Simulation summary

Q: What does r2SCAN ΔSCF on HSE06 geometries give for a Si atom (bonded to 1 O at 1.67 Å and 3 Si at 2.31 to 2.40 Å; 2.0 Å into the Si from the interface) in a stack of SiO<sub>2</sub>/Si(001) (model 4) (remark: atoms' shifts narrowly missed their lab check; one small model of the interface; the frozen core made Si's shifts 12% too large in test molecules)?
A: The Si 2p core-electron binding energy shift (ΔCEBE), with the average inside the silicon set to zero is 0.82 eV.

Q: What does HSE06 ΔSCF on r2SCAN geometries give for Cl at an interstitial site paired with Se at a substitutional site in c-silicon (charge +1, atom: Si with 3 Si at 2.34 to 2.37 Å and 1 Se at 2.45 Å, 2.5 Å from the defect) (remark: such values missed their lab check; one k-point can split like atoms by about 0.3 eV; the frozen core may make Si's shifts 10 to 20% too large)?
A: The E<sub>B</sub>(Si 2p) − E<sub>B</sub>(Si 2p, perfect crystal) is 0.90 eV.